DFT results

1. clean InP(110) slab, F atom (bonded to In of the surface) of reacted F2 (split into F (on P) and F (on In)), coverage 0.68 per nm²: r²SCAN+rVV10 (remark: other products may be lower) adsorbate–surface F–In bond length 1.98 Å, vertical distance above the highest heavy atom of the adsorbate-free surface 1.2 Å